Within HSE, a random alloy of V1.5Ru0.5O5 [Pmmn] is found to have a calculated bandgap of 1.58 eV.

Within HSE, a random alloy of ZnSn0.25Si0.75P2 [I-42d] is found to have a calculated bandgap of 1.98 eV.